PET-OMAD-S (machine-learned potential) gives cubic intermetallic Au3Al in Pm-3m, #221 (cell parameters taken from Au3Mg) a bulk elastic modulus of 135 GPa.